{"formula": "ordered NiGe₀.₅Si₀.₅", "sg": "Pmn2₁, #31", "case": "(0 1 0) facet, 16.0 Å film", "xc": "DFT (PBE)", "DOS within ~0.2 eV of EF [states/eV per atom]": 0.446}